Calculated properties

1. Zr4Ti2NbBi (space group #38): HSE06 DOS within ~0.2 eV of E_F 0.650 states/eV per atom
2. CuAuNiSn2 (space group #156): AM05 volume 17 Å³/atom
3. SrBi2O4 (space group #12): r2SCAN+D3(BJ) conduction-band effective mass 0.45 m₀
4. Zn2HgP6F6 (space group #12): LDA hole effective mass m_h* harmonically averaged over directions 2.229 m₀